Calculated properties

- hexagonal NiSn (P63/mmc, #194): WC calculated bandgap energy 0.00 eV
- monoclinic As4O2S2TeSe (Cm, #8): HSE06+D3(BJ) min. optical phonon freq. at Γ (imag. as negative) -212.5 cm^-1
- tetragonal RuIr (P4/nmm, #129): DFT (LDA) calculated bandgap energy 0.00 eV
- β-oxalic acid (C2H2O4), external pressure of 3 GPa: DD-PBE0 calculated E_g^dir 7.186 eV
- 15R-SiC, -1.6% [11-20] uniaxial strain: DFT-HSE06 mean ε_trans 0.229 %
- trigonal TlScCdF6 (P312, #149): mBEEF m_e* 0.76 m0
- monoclinic Cu2HgSiSeS2Te (Cm, #8), -1% [100] uniaxial strain: PBEsol+D3(BJ) calculated bandgap energy 0.42 eV
- CsRb3K2As2 (P3m1), at 3 GPa: PET-OMAD-S (machine-learned potential) min. optical phonon freq. at Γ (imag. as negative) 42.94 cm^-1